First-principles data

According to MACE-MPA-0 (machine-learned potential), Ta3MoW2Al2 in I4mm, tetragonal has a K_0 of 203 GPa. At the r2SCAN level, YMnVSi2 in I-4m2, tetragonal (remark: doubtful) shows a K_0 of 101 GPa. According to MACE-MPA-0 (machine-learned potential), Mg2ZnHgSSe3 in Pm, monoclinic has a K_0 of 48 GPa. At the PET-MAD-S 1.6 (machine-learned potential) level, ZrPtSi in P6_3mc, hexagonal shows a K_0 of 172 GPa. At the MACE-MPA-0+D3(BJ) (machine-learned potential) level, Ba2SiO2S2 in P2_1/m, monoclinic shows a K_0 of 43 GPa. At the PBEsol level, Ba2TaNbO6 in Fm-3m, cubic shows a K_0 of 186 GPa. According to PET-OMat-S (machine-learned potential), MgGa2 in I4/mmm, tetragonal has a K_0 of 41 GPa. At the PET-OMAD-S (machine-learned potential) level, In2AlGa5P6Sb2 in Cm, monoclinic shows a K_0 of 65 GPa. According to PET-OMat-S (machine-learned potential), In7AlPSb7 in Pm, monoclinic has a K_0 of 38 GPa. According to r2SCAN, Ti2Zn5Si in Pbam, orthorhombic has a K_0 of 121 GPa. According to MACE-MPA-0 (machine-learned potential), Zr2Ag3PdSn2 in Pn-3m, cubic has a K_0 of 113 GPa. At the PBEsol level, Ta2MoN3 in P-62m shows a K_0 of 333 GPa. According to PET-OMat-S+D3(BJ) (machine-learned potential), Cd3Zn2S3Te2 in I-4m2 has a K_0 of 54 GPa. At the PBEsol level, Sc2HfCu in P4/mmm shows a K_0 of 87 GPa. According to SevenNet-0 (machine-learned potential), Cs2RbMg12As9 in Cmmm, orthorhombic has a K_0 of 22 GPa. At the PBEsol level, LiTaIrAl in F-43m shows a K_0 of 190 GPa. At the MACE-MPA-0 (machine-learned potential) level, BiSO in I4/mmm, tetragonal shows a K_0 of 90 GPa. At the SevenNet-0 (machine-learned potential) level, Hf6C3N2O in C2/m, monoclinic shows a K_0 of 224 GPa. At the PBEsol level, La2Y6Ag3Au in I4mm, tetragonal shows a K_0 of 52 GPa. At the PBEsol level, Fe2Rh3Cu in P-3m1, trigonal shows a K_0 of 221 GPa. At the SevenNet-l3i5+D3(BJ) (machine-learned potential) level, GaAl3P2Sb2 in Cm, monoclinic shows a K_0 of 66 GPa. According to PBEsol, TaNb8 in I4/mmm, tetragonal has a K_0 of 185 GPa. According to rVV10, SnZnS2 in Cm, monoclinic (remark: doubtful: it relaxed to a cell whose proportions differ from the given one's by over 8%) has a K_0 of 31 GPa. According to MACE-MPA-0 (machine-learned potential), FeNi2 in Cmcm, orthorhombic has a K_0 of 193 GPa.